Simulation summary

FeCo5Ge3 [P63/mcm] by DFT-r2SCAN (remark: metallic, and in good metals electrons carry most of the heat) -> Pugh's ductility index (B/G) 3.26, longitudinal elastic wave velocity (v_l) 5.43 km/s, v_t 2.53 km/s, Debye velocity 2.85 km/s, Debye temperature 375 K, minimal lattice thermal conductivity (k_min) 1.1 W/m·K
KLuAgTe3 [P21/m] by r2SCAN+rVV10 -> computed band gap including spin-orbit coupling 0.00 eV
Mg13Rh [C2/m] by DFT-r2SCAN -> 450 nm reflectance 80 %, 550 nm reflectance 80 %, 633 nm reflectance 80 %, 650 nm reflectance 80 %
RbCdRuCl6 [C2] by r2SCAN+rVV10 -> magnetic moment per atom 0.11 Bohr magnetons per atom
Zr2NiAl3 [P63/mmc] by DFT-r2SCAN -> ρλ product along the least favorable axis 24.5 ×10⁻¹⁶ Ω m², degree of spin polarization of the current -14 %
NaLiSbCl6 [P-31c] by r2SCAN+rVV10 -> E_f -1.47 eV/atom
Ba10Ge7O3 [P-6m2] by DFT-r2SCAN (remark: metallic, and in good metals electrons carry most of the heat) -> Pugh's ductility index (B/G) 1.69, longitudinal elastic wave velocity (v_l) 3.67 km/s, v_t 2.11 km/s, Debye velocity 2.34 km/s, Debye temperature 222 K, minimal lattice thermal conductivity (k_min) 0.45 W/m·K
SrAg3Sn [Cm] by DFT-r2SCAN -> volume per atom 24.7 Å^3/atom